Simulation summary

Ag$_2$TaNbTe$_5$ (space group #2) | r2SCAN+rVV10 | average volume per atom 25.6 A^3/atom
MgTiTeO$_6$ (space group #149) | r2SCAN+U | average volume per atom 11.2 A^3/atom
PaNiAg$_4$ (space group #10) | r2SCAN | mass density 11.41 g/cm3 | E$_{hull}$ (compound itself excluded from the hull) 32 meV/atom | crystal binding energy relative to isolated atoms 3.83 eV/atom | DOS at the Fermi level 0.53 per eV per atom
Ba$_2$Zn$_4$Mn$_2$As$_2$Te$_5$ (space group #164) | r2SCAN+rVV10 | mass density 5.51 g/cm3 | E$_{hull}$ (compound itself excluded from the hull) 154 meV/atom | crystal binding energy relative to isolated atoms 3.20 eV/atom | DOS at the Fermi level 0.16 per eV per atom
La$_2$BN$_3$ (space group #59) | r2SCAN | E$_f$ -1.54 eV/atom
Mn2TaGa (space group P4/mmm) | r2SCAN | G-modulus 70 GPa | E-modulus 180 GPa
NiMoO$_3$ (space group #11) | r2SCAN+U | average volume per atom 11.2 A^3/atom
Al$_3$Si$_4$Sb$_3$ (space group #1) | r2SCAN+rVV10 | calculated energy band gap 0.80 eV